Calculated properties

Tl3YNp2Se6 in C2/m was studied in r2SCAN+rVV10 shifted to the HSE06 gap, where its calculated onset above band gap equals 0.55 eV, its onset of direct absorption at 10 per μm equals 2.33 eV, its direct absorption at 589 nm equals 0.00 per μm and its efficiency of an ideal solar cell 0.5 μm thick by direct absorption equals 12.1 %.